First-principles data

Calculations on a neutral missing O atom (v(O)) (site 6 of 9) in SrPb2Ti3O9 (Pm, #6) (calculated in a cell of 30 atoms) with r2SCAN50 (remark: doubtful) yield a calculated largest Eg near the Fermi energy of 3.579 eV.